{"compound": "NaVSb2", "space_group": "P-6m2, No. 187", "system": "element: Sb", "method": "r2SCAN, with a core hole", "mean E_B(Sb 3d5/2) with the core hole included [eV]": 527.75, "maximum Sb 3d5/2 BE difference between sites [eV]": 0.53}